Calculated properties

r2SCAN+rVV10 predicts that Cs2CdSnTe4 (space group C2/c) has a mean atomic volume of 42.9 A^3/atom.
r2SCAN+U predicts that Ac3Co2NbO9 (space group P21/c) has a mean atomic volume of 13.4 A^3/atom.